DFT results

Task: estimate the r²SCAN result for Y2Mg2Ag (I4/mmm).
Answer: intraband plasma frequency 3.87 eV, RMS Fermi velocity 5.21 ×10⁵ m/s, electrical resistivity times electron MFP 18.0 ×10⁻¹⁶ Ω m², lowest Drude plasma frequency 3.09 eV, largest principal value of ωp 4.20 eV and ρ0λ along the best axis 15.6 ×10⁻¹⁶ Ω m²

Q: What does r2SCAN shifted to the HSE06 gap give for LaY3N4 (P2/c)?
A: The refractive index at 589 nm for light polarized at 40° to a is 2.82, the refractive index at 589 nm for light polarized along b is 2.82 and the principal refractive index at 589 nm (axis inclined 20° to c) is 2.88.

Task: estimate the r²SCAN result for LaNi4Au8 (I4/mmm).
Answer: EFG tensor eigenvalue Vzz for La 2.08 ×10²¹ V/m², asymmetry parameter of the electric field gradient at La 0.03, absolute value of eQV_zz/h at the lanthanum nucleus 10.4 MHz, highest ν_NQR(La) 2.22 MHz, EFG tensor eigenvalue Vzz for Ni 3.68 ×10²¹ V/m² and asymmetry parameter of the electric field gradient at Ni 0.91

Q: What does r²SCAN give for LaPd4CuSn2 (R-3m)?
A: The CIELAB lightness L* is 77, the CIELAB a* is 1, the b* value is 9 and the chroma C* is 9.

Q: What does r2SCAN+rVV10 give for CsLaFeZr6Cl18 (P-31c)?
A: The ΔHf is -2.2 eV/atom.

Q: What does r²SCAN give for La2PdZn4Si3 (P-4m2)?
A: The EFG tensor eigenvalue Vzz for La is -5.91 ×10²¹ V/m², the asymmetry parameter of the electric field gradient at La is 0.58, the absolute value of eQV_zz/h at the lanthanum nucleus is 29.5 MHz, the highest ν_NQR(La) is 6.09 MHz, the EFG tensor eigenvalue Vzz for Pd is -3.74 ×10²¹ V/m² and the asymmetry parameter of the electric field gradient at Pd is 0.00.

Task: estimate the HSE06 result for MnVO3 (Cmcm).
Answer: magnitude of the largest Mn magnetic moment within atomic spheres 4.03 μ_B and magnitude of the largest V magnetic moment within atomic spheres 0.80 μ_B

Task: estimate the r²SCAN result for CeCuTeS (P21/c).
Answer: magnetic moment on the cerium atom 1.00 μ_B

Q: What does r²SCAN give for Ca2NF (R3m)?
A: The average QTAIM charge of Ca is 1.44 e, the average QTAIM charge of N is -1.98 e and the average QTAIM charge of F is -0.90 e.

Task: estimate the r2SCAN+U+rVV10 result for LiTlMnCl6 (P312).
Answer: volume 22 Å³/atom

Q: What does r²SCAN give for VRe (Pm-3m)?
A: The V 3d PDOS at EF (states/eV/V atom) is 0.35 and the Re 5d PDOS at EF (states/eV/Re atom) is 0.39.

Task: estimate the r2SCAN+U shifted to the HSE06 gap result for Ba2CuMgV2F14 (C2/c).
Answer: long-wavelength refractive index 1.56, clamped-ion dielectric permittivity ε(∞) 2.45, index of refraction at 589 nm 1.59, long-wavelength Δn 0.026, birefringence at 589 nm 0.054 and Abbe value 17

Task: estimate the r²SCAN result for TiRuPt (Cm).
Answer: ⟨ε2^inter⟩ (800–2500 nm) 43

Task: estimate the r²SCAN result for RbTl3(SeO4)2 (P-3m1).
Answer: basal-plane hole effective mass 2.6 m_0 and hole effective mass along c 6.4 m_0

Q: What does r2SCAN shifted to the HSE06 gap give for K2PdF5 (P4/mmm)?
A: The long-wavelength refractive index is 1.83, the clamped-ion dielectric permittivity ε(∞) is 3.35, the index of refraction at 589 nm is 2.13, the long-wavelength Δn is 0.773, the birefringence at 589 nm is 1.392 and the E_onset (direct absorption, α = 1/μm) is 2.82 eV.

Task: estimate the r²SCAN result for MgCrZn4 (F-43m).
Answer: average QTAIM charge of Mg 1.60 e, average QTAIM charge of Cr 0.36 e and average QTAIM charge of Zn -0.49 e